{"compound": "on Mo(110), the step SiH3OC(CH3)(CHC(CH3)(O))(a) → acac(a) + SiH3(a)", "system": "acac: acetylacetonate", "method": "rev-vdW-DF2", "remark": "it probably has a faster way to split", "d(O–Si) at the transition state for the bond being cleaved [angstrom]": 2.23, "magnitude of the imaginary vibrational wavenumber at the saddle point, slab kept rigid [cm-1]": 135, "net adsorbate charge at the transition state from Bader analysis [e]": -1.95, "ZPE correction to the forward barrier [eV]": -0.05}